DFT results

one boron atom incorporated substitutionally on the titanium sublattice 4.5 Å beneath the C49-TiSi<sub>2</sub>(021) surface terminated by silicon, axes a < c < b, B relaxes off the site | r2SCAN+rVV10 on rescaled rev-vdW-DF2 geometries (remark: the same calculation in rev-vdW-DF2 missed its lab check on pure metals; the real surface would probably be partly covered by its own adatoms; a host atom moved far off its site) | substitution energy E<sub>sub</sub> with BH<sub>3</sub> gas minus 3/2 H<sub>2</sub> as the B reservoir and solid Ti as the Ti reservoir: 3.36 eV